According to CCSD(T)//PBE0-D3(BJ), the gas-phase reaction Ir(CH2CHCHCH2)Cp → Ir(CH2CHCHCH2) + Cp (remark: not checked against measurements) has a reaction enthalpy at 298 K of 531.3 kJ/mol.
At the LAK on r2SCAN geometries level, a Zn atom (bonded to 5 O at 2.00 to 2.14 Å) in amorphous In-Ga-Zn oxide (In:Ga:Zn = 5:1:6) (defect-free, quenched sample 4) (remark: such values missed their lab check; a learned potential made the glass) shows a quadrupole coupling C_Q of ⁶⁷Zn of -12.7 MHz.
At the CCSD(T)//ωB97X-D3(BJ) level, gaseous TiF2Cl (name: chlorodifluorotitanium) (remark: a large triples correction) shows a vertical ionization energy of 9.54 eV.
At the optB88-vdW//PBE0-D3(BJ) level, the gas-phase reaction Al(CH3CH(CH2)CH3)3 → Al(CH3CH(CH2)CH3)2(CH3CHCH2) + CH3 (remark: not checked against measurements) shows a reaction enthalpy at 298 K of 297.3 kJ/mol.
According to B3LYP-D4/C-PCM, the fifth transition state in the aqueous cleavage of the Si-N bond of Si(NH2)2(OH)-NHSiH3 (a cluster model of silicon nitride) by F⁻ with NH4⁺ (3 further explicit waters, etchant at 1 mol/L, its parts already together, associative path; at this point: Si-N breaks) has a Si-N distance (bond to the leaving group) of 2.459 Å and a magnitude of the imaginary frequency of 161 cm-1.
According to r2SCAN+rVV10, wurtzite GaN with Sr on 25% of the cation sites and Zr on 25% of the cation sites (stress-free, one quasi-random Ga24Sr12Zr12N48 cell) has an effective coordination number of N of 3.1 and a mean bond length of N of 2.011 Å.
According to HISS, the Os_Hf defect in monoclinic hafnium(IV) oxide in P2₁/c, #14 (spin magnetic moments of 2 and 3 μB in charge states +2 and +1, respectively) (remark: this method missed its lab check) has a transition level above valence band (+2/+1) of 1.56 eV and a transition level below conduction band (+2/+1) of 5.02 eV.
At the r2SCAN molecular dynamics level, one impact of a neutral 5 eV H atom on Si(100)-(2×1):F with one F per dimer Si atom (incident along the normal, on a line that passes 1.31 Å from Si 2.5 Å below the top and 0.63 Å from Si 3.9 Å below the top, slab at 0 K, depths below the host's highest atom, negative above it) (remark: one trajectory, not a mean) shows a distance from the projectile to its nearest atom (at 0.3 fs) of 2.86 Å, a distance from the projectile to its nearest atom (at 2.3 fs) of 2.47 Å, a distance from the projectile to its nearest atom (at 4.4 fs) of 2.20 Å, a distance from the projectile to its nearest atom (at 6.4 fs) of 2.09 Å, a distance from the projectile to its nearest atom (at 8.5 fs) of 2.18 Å and a distance from the projectile to its nearest atom (at 10.5 fs) of 2.44 Å.
According to ωB97M-V//ωB97X-D3(BJ), the AsH₃⁺ + WOCl₄ + 2e⁻ fragmentation channel of gas-phase WOCl₄(AsH₃) under electron impact (remark: not checked against measurements) has a thermochemical threshold energy at 0 K of 10.04 eV.
According to rev-vdW-DF2, isolated Zn atom on a suspended pristine 1H-TaS₂ monolayer (where the atom settles on the sheet) (remark: the same calculation in r2SCAN+rVV10 missed its lab check) has a distance from the sheet's mid-plane of 2.80 Å.
According to r2SCAN+rVV10, one NO molecule in amorphous hydrogenated silicon carbonitride (a-SiCN:H) containing 39 at.% hydrogen (Si₃₆N₂₂C₂₈H₅₄ model) (lowest-energy interstitial site of one cell, centre 2.76 Å from the nearest pristine host atom, shortest contact with the host N···H 2.49 Å) (remark: not checked against measurements; the glass is a bond-switching model; the search can miss sites where the gas takes an electron or reacts) has a solution energy (from the free gas, negative if bound) of -0.41 eV and a zero-point correction to the solution energy of 0.03 eV.
According to scalar-relativistic CCSD(T), the Sc + Mo system (two neutral atoms in free space) (CM-frame energies, classical scattering off the repulsive wall of the lowest electronic state found) (remark: not checked against measurements; less sure, as one determinant describes the pair poorly) has a momentum-transfer cross section (at 100 eV) of 3.82 Å², a momentum-transfer cross section (at 300 eV) of 2.41 Å² and a momentum-transfer cross section (at 1000 eV) of 1.32 Å².